DFT results

Calculations on Ga2AsBi in P-4m2 with r2SCAN+D3(BJ) (remark: doubtful: it includes the strain energy of another functional's geometry) yield a formation enthalpy of -0.15 eV atom⁻¹.

With r2SCAN, we obtain for CoFeLi$_2$O$_4$ in C2/m an electron effective mass m* of 1.51 m0.

Calculations on Mo2Nb3C2N3 in Amm2 with PBE yield a density ρ of 8.283 g cm⁻³, an average nearest-neighbor distance ⟨d$_{NN}$⟩ of 2.210 Å, a cell parameter a of 2.852 Å, a unit-cell parameter b of 2.946 Å, a c of 25.61 Å and an average distance from the Mo site to its 6 nearest neighbors of 2.200 Å.

Calculations on SiGe in Cm (+0.8% biaxial strain in the (001) plane) with Tersoff (force field) yield a cell volume per atom of 21.5 A^3/atom.

With SevenNet-l3i5 (machine-learned potential), we obtain for AlScY$_2$O$_6$ in P$\bar{6}$m2 a formation enthalpy of -3.37 eV atom⁻¹.

With PBE, we obtain for Bi$_2$PbTe$_4$ in I$\bar{4}$m2 (at 3 GPa) a cell parameter a of 6.249 Å, a c of 12.37 Å, a density ρ of 7.803 g cm⁻³, an average nearest-neighbor distance ⟨d$_{NN}$⟩ of 3.093 Å, a shortest center-to-vertex distance in the Te coordination polyhedron of 3.050 Å and a maximum first-shell Te–neighbour separation r$_{max}$ of 3.185 Å. In the lab, Bi2PbTe4 (trigonal, R-3m) at ambient pressure shows a density of 7.92 g/cm³.

With PBEsol, we obtain for Co$_7$Mo$_3$Ti$_3$ in R3m (-1.5% biaxial strain in the (11-20) plane) a DOS near E$_F$ (about ±0.4 eV) of 1.316 states/eV per atom, a strain energy of 8.228 meV per atom and a ⟨σ$_∥$⟩ (tension positive) of -7.365 GPa.

Calculations on BaSc2TiO6 in Imm2 with rigid-ion Morse (force field) yield a bulk modulus K of 137 GPa.